DFT results

With transition-state theory on rev-vdW-DF2//r2SCAN+rVV10, we obtain for the reaction Cl* + Hf(MeCp)2Me(OMe) → OMe* + Hf(MeCp)2MeCl (Hf(MeCp)2Me(OMe) = methoxo(methyl)bis(methylcyclopentadienyl)hafnium) on chlorinated monoclinic HfO2(-111), with 2.3 terminal Cl and 6.9 bridging Cl per nm² (1.31 nm² cell, gas at 10 Pa) (remark: this method missed its lab check on sticking probabilities; includes the strain of a crowded layer; with estimated vibrations) a log10 of the net rate per site in s⁻¹, ignoring competing reactions (150 °C) of -19.3, a log10 of the net rate per site in s⁻¹, ignoring competing reactions (250 °C) of -16.5, a log10 of the net rate per site in s⁻¹, ignoring competing reactions (350 °C) of -14.5 and a log10 of the net rate per site in s⁻¹, ignoring competing reactions (450 °C) of -13.0.